First-principles data

Within r²SCAN+rVV10, a neutral As atom on Si's site in otherwise bare Si(001)-2×1 surface with a full top layer of As atoms (2.36 nm² cell) is found to have a mean length of the As atom's bonds to the host (in the second atomic layer) of 2.53 Å, a mean length of the As atom's bonds to the host (in the third atomic layer (between the dimer rows)) of 2.48 Å, a mean length of the As atom's bonds to the host (in the third atomic layer (under a dimer row)) of 2.38 Å, a mean length of the As atom's bonds to the host (in the fourth atomic layer (between the dimer rows)) of 2.47 Å, a mean length of the As atom's bonds to the host (in the fourth atomic layer (under a dimer row)) of 2.40 Å and a mean length of the As atom's bonds to the host (in the sixth atomic layer) of 2.43 Å.